formula	symmetry	method	formation energy [eV atom⁻¹]
LiSr2AsO	P4/mmm	DFT (PBEsol)	-1.71
ScPdCuSn	F-43m	r2SCAN meta-GGA	-0.64